First-principles data

[PET-MAD (a learned potential, unrelaxed)] S for Ge in plane 3 (site 5, with 4 Si as neighbours) at a contact of amorphous Ti0.50(Si,Ge)0.50 on Si0.5Ge0.5, wide sample 1: segregation energy relative to the bulk = -0.513 eV